Computed values

Within RPBE, a (01-18) slab of rhombohedral Fe₆VGe (space group R-3m) (slab: large) is found to have a CH₃ adsorption energy using the revised PBE functional of Hammer, Hansen and Nørskov of 0.41 eV.

A (010) slab of orthorhombic Ag₂SbSe₃ (space group Pnma) was studied in RPBE (remark: relaxed again to a c axis 9% longer than its try's), where its CH₃ adsorption energy using the revised PBE functional of Hammer, Hansen and Nørskov equals 0.69 eV.

A (0001) slab of trigonal Ir₂Ba₄O₉ (space group P321) (slab: large) was studied in RPBE, where its CH₃ adsorption energy using the revised PBE functional of Hammer, Hansen and Nørskov equals 0.42 eV.

Within RPBE, the (101) surface of CuGe2As3 (space group Cc) (slab: large) is found to have a CH₃ adsorption energy using the revised PBE functional of Hammer, Hansen and Nørskov of 0.18 eV.